Within PET-OMat-S (machine-learned potential), IrMnO4 (space group Cmmm, no. 65) (remark: not the ground state) is found to have a volume of 11.2 Å³ per atom.
FeGa2Se4 (space group I-42m) was studied in PBE, where its volume equals 24.9 Å³ per atom.